First-principles data

| formula | space group | system | theory | mean separation of the defect's oxygen atom from 2 neighbouring carbon atoms [angstrom] |
|---|---|---|---|---|
| C | Fd-3m | oxygen on a lattice site complexed with aluminum on a lattice site, q = 0, point group Cs | PBEsol at r²SCAN's lattice | 1.458 |